Mg2Pb2Se3Te (space group Cm); DFT (r2SCAN); lowest zone-center optical phonon frequency (negative if imaginary) 21.01 cm-1; average high-frequency dielectric constant 10.69; long-wavelength index of refraction (isotropic average) 3.270
LiN3 (space group R-3m); DFT (PBEsol); lowest zone-center optical phonon frequency (negative if imaginary) 110.9 cm-1; average high-frequency dielectric constant 2.817; long-wavelength index of refraction (isotropic average) 1.678; birefringence Δn (ne − no) 0.563
NiPt4Co (space group P4/mmm), ε_[100] = +0.75%, uniaxial; EAM (force field); lowest zone-center optical phonon frequency (negative if imaginary) 58.46 cm-1
HfZrCo2Zn (space group Imm2); HSE12s; lowest zone-center optical phonon frequency (negative if imaginary) 76.82 cm-1
GaCdSbTe (space group R3m), biaxial ε∥ = +1.5%, (0001) plane; DFT (r2SCAN); lowest zone-center optical phonon frequency (negative if imaginary) 36.12 cm-1
Ga3InAs3P (space group Pm); DFT (PBEsol); lowest zone-center optical phonon frequency (negative if imaginary) 50.83 cm-1
SrCuO6I (space group P312), +1.5% uniaxial strain along [1-100]; HISS; lowest zone-center optical phonon frequency (negative if imaginary) 124.9 cm-1
CuLaBaO4 (space group I4mm); DFT (PBEsol); lowest zone-center optical phonon frequency (negative if imaginary) 96.29 cm-1